Calculated properties

crystal & space group & case & functional & calculated E_gap [eV] & experimental value \\
\hline
ordered Mg0.2Zn0.8Se0.2Te0.8 & Imm2, no. 44 & - & hybrid DFT (HSE06) & 2.29 & - \\
Ir2CuAgAl4 & C222, no. 21 & - & hybrid DFT (HSE06) & 0.00 & - \\
SrLa2SnO6 & R3, no. 146 & - & SCAN+rVV10 & 4.10 & - \\
wurtzite AlP & P63mc & -1% biaxial strain in the (0001) plane & hybrid DFT (HSE06) & 2.73 & unstrained AlP (F-43m): band gap = 2.52 eV \\